3C-SiC [F-43m], Al on Si's site next to Al on Si's site, in its lowest form at each charge by HSE (remark: the pair may not be bound; not checked against measurements) -> thermodynamic transition level ε(-1/-2) relative to the valence band maximum at a hydrostatic volumetric strain of -1.5% 0.906 eV, thermodynamic transition level ε(-1/-2) relative to the valence band maximum at a hydrostatic volumetric strain of +1.5% 0.887 eV, ε(-1/-2) − E_VBM at -2% (001) biaxial strain, lowest-energy orientation 0.935 eV, ε(-1/-2) − E_VBM at +2% (001) biaxial strain, lowest-energy orientation 0.783 eV, defect level E(-1/-2) − E_v in the most stable orientation, uniaxially stressed along [110] to -1% strain 0.904 eV, defect level E(-1/-2) − E_v in the most stable orientation, uniaxially stressed along [110] to +1% strain 0.868 eV
ZnO, Na dopant on a Zn site adjacent to an Ag dopant on a Zn site (NaZn–AgZn), minimum-energy configuration at every charge state by HSE (remark: the pair may not be bound; not checked against measurements) -> thermodynamic transition level ε(-1/-2) relative to the valence band maximum at a hydrostatic volumetric strain of -1.5% 1.882 eV, thermodynamic transition level ε(-1/-2) relative to the valence band maximum at a hydrostatic volumetric strain of +1.5% 1.849 eV, CTL (-1/-2) referenced to the valence band edge, -2% in-plane biaxial strain on (001) 1.921 eV, defect level E(-1/-2) − E_v in the most stable orientation, uniaxially stressed along [100] to -1% strain 1.857 eV, defect level E(-1/-2) − E_v in the most stable orientation, uniaxially stressed along [100] to +1% strain 1.852 eV
HfO2 [Pca21], La on Hf's site next to Mg on Hf's site, in its lowest form at each charge by HSE (remark: the supercell may bias an open shell's anisotropy; its two charges lie on unlike sites or axes; not checked against measurements) -> thermodynamic transition level ε(0/-1) relative to the valence band maximum at a hydrostatic volumetric strain of -1.5% 0.950 eV, thermodynamic transition level ε(0/-1) relative to the valence band maximum at a hydrostatic volumetric strain of +1.5% 0.991 eV, CTL (0/-1) referenced to the valence band edge, -2% in-plane biaxial strain on (001) 0.979 eV, CTL (0/-1) referenced to the valence band edge, +2% in-plane biaxial strain on (001) 0.942 eV, CTL (0/-1) referenced to the valence band edge at -1% strain, uniaxial loading along [100] 1.077 eV, CTL (0/-1) referenced to the valence band edge at +1% strain, uniaxial loading along [100] 0.864 eV